compound  symmetry  system  theory  remark  result
stack of α-In2Se3-type In2S3 (fourfold side down), α-In2Se3-type In2S3 (fourfold side up) and α-In2Se3-type In2S3 (fourfold side down) (bottom to top) in AbBcA BaCcB CaAbC stacking  -  stacking written from the bottom layer up, anion sites capitalized  HSE06-D3(BJ) on r2SCAN+rVV10 geometries  not checked against measurements  electrostatic potential jump from the vacuum below to the vacuum above -1682.5 mV; out-of-plane polarization P_2D (positive upward) -14.897 pC/m
Al₇GaN₈  Cm  Si replacing Ga, alloy with ordered site occupancies  DFT (r2SCAN)  -  net atomic charge of Si from Bader analysis, defect charge state +1 3.16 e
electron-attachment-induced cleavage of vapor-phase RuOF₂ into neutral RuOF and the atomic fluorine anion  -  -  CCSD(T)//ωB97X-D3(BJ)  not checked against measurements; some of this molecule's thresholds have a large triples correction; a ground state's spin is unsure  thermochemical reaction threshold ΔE(0 K) 0.85 eV
organosilicate glass (SiCOH) in porous form (methyl:Si = 2:3, cell formula Si₂₇C₁₈O₄₅H₅₄)  -  reaction Si-O + NH3 → Si-NH2 + H-O of one molecule with one Si-O bond, at one 1.63 Å bond picked for a low product, with the attacked Si bonded to 3 O and 1 C, and the leaving O to 2 Si at an angle of 138° to the bond, with the molecule beside it, before it reacts  r2SCAN+rVV10  the glass is a bond-switching model  Bader charge on Si at the site of attack 3.16 e; partial charge (Bader) on the leaving O -1.64 e; Bader charge of the nitrogen from the molecule -1.19 e; Bader charge on the transferred H atom 0.41 e
clean TiN(100)  -  reaction [C2H3O2]* + Mo(MeCp)(CO)2(NO) → [C2H3O2]Mo(MeCp)(CO)(NO)* + CO (Mo(MeCp)(CO)2(NO) = dicarbonyl(methylcyclopentadienyl)(nitrosyl)molybdenum) at a full inhibitor layer of acetic acid (bound by AcOH → C2H3O2* + ½ H2; 5.6 per nm²), A = 1.78 nm² per cell  optB88-vdW//r2SCAN+rVV10  not checked against measurements; a higher saddle may lie on the way; an unconfirmed saddle; other bonds change too  TS energy relative to separated reactants 1.64 eV; activation barrier from the adsorbed state 2.25 eV
unimolecular decomposition of RuOCl₂(g) to RuCl₂(g) and O(g)  -  -  ωB97M-V//ωB97X-D3(BJ)  not checked against measurements; a ground state's spin is unsure  bond dissociation energy (BDE) at 0 K 4.04 eV
gas-phase reaction MoI3 → MoI2 + I  -  -  a collision-limit estimate on r2SCAN-D4//PBE0-D3(BJ) with Lindemann falloff  not checked against measurements  upper bound on the rate constant as log10(k/s⁻¹), 300 °C, 100 Pa N₂ -10.2
otherwise H-passivated Ge(001)-2×1 surface  -  reaction Cl* + H* → HCl(g) (recombinative desorption) at neighbouring atoms of two dimers in one row (Ge-Cl and Ge-H), A = 2.56 nm² per surface cell  r2SCAN+rVV10  not checked against measurements  reaction energy including product desorption 2.36 eV